HSE06 on r2SCAN geometries predicts that a Ga atom (with a share of the trapped electrons; neighbours O at 1.82, 1.85 and 1.87 Å; nearest metal In at 2.62 Å; 1.87 Å from the defect) at an O vacancy (charge 0; the missing O was bonded to 2 In and 1 Ga; nearest metals Ga at 1.9 Å, In at 1.9 Å, In at 2.4 Å, Zn at 3.3 Å and Zn at 3.4 Å) in reduced-density amorphous InGaZnO₄ (ρ = 4.75 g cm⁻³) (remark: such values missed their lab check; a learned potential made the glass; the structure isn't a minimum in HSE06) has a quadrupole coupling C_Q of ⁷¹Ga of 12.5 MHz and a field-gradient asymmetry η of 0.64.